Simulation summary

crystal & symmetry & system & method & remark & result \\
\hline
missing Mo atom in an unsupported single layer of 2H-MoS2 under an in-plane biaxial tensile strain of 4% & - & - & r2SCAN+rVV10 & such values missed their lab check & (-/0) defect level above the top of the valence band 0.55 eV; (-/0) defect level below the bottom of the conduction band 0.33 eV; charge-state transition energy E(0/-1) on the absolute vacuum scale -5.35 eV; (2-/-) defect level above the top of the valence band 1.46 eV; (2-/-) defect level below the bottom of the conduction band -0.58 eV; charge-state transition energy E(-1/-2) on the absolute vacuum scale -4.45 eV \\
wurtzite AlN & P63mc & Ge on Al's site & HSE06 & the host's gap may be too narrow; this method missed its lab check & (-/+) defect level above the top of the valence band 4.75 eV; (-/+) defect level below the bottom of the conduction band 0.85 eV \\
zinc-blende GeSi & - & substitutional Ni impurity at the Si site & r2SCAN with HSE06 band edges & less sure for a partly filled d or f shell; a charge may not be stable; this method missed its lab check & (2-/-) defect level above the top of the valence band 1.04 eV; (2-/-) defect level below the bottom of the conduction band 0.05 eV \\
disilicon dinitride oxide & Cmc2_1 & substitutional C impurity at the N site, lowest-energy configuration for each charge state & HSEsol & not checked against measurements & (-/0) defect level above the top of the valence band 2.62 eV; shift per unit pressure of the (0/-1) defect level measured from the valence band edge, E_T − E_V 16 meV/GPa; d(E_C − E_T)/dp, 0/-1 level 43 meV/GPa \\
bixbyite In2O3 & Ia-3 & Tc on In's site, in its lowest form at each charge & HSE06 & not checked against measurements & (2+/3+) defect level above the top of the valence band 0.77 eV \\
diamond cubic silicon & Fd-3m & Si–In defect pair (Si_{i}–In_{Si}), lowest-energy configuration for each charge state & DD-r2SCAN & - & (0/+) defect level above the top of the valence band 1.01 eV; shift per unit pressure of the (+1/0) defect level measured from the valence band edge, E_T − E_V -3 meV/GPa; d(E_C − E_T)/dp, +1/0 level -14 meV/GPa \\
alpha-aluminium fluoride & - & substitutional La impurity at the Al site & HSE06 & less sure for a partly filled d or f shell; a charge may not be stable; the carriers may be the host's own; the host's gap may be too narrow & (+/2+) defect level above the top of the valence band 0.46 eV; (+/2+) defect level below the bottom of the conduction band 10.07 eV \\
monoclinic hafnia & P2_1/c & Ti–C defect pair (Ti_{Hf}–C_{O}), lowest-energy configuration for each charge state & DD-r2SCAN & its two charges lie on unlike sites or axes; not checked against measurements & (2-/2+) defect level above the top of the valence band 3.62 eV; shift per unit pressure of the (+2/-2) defect level measured from the valence band edge, E_T − E_V 13 meV/GPa; d(E_C − E_T)/dp, +2/-2 level -5 meV/GPa \\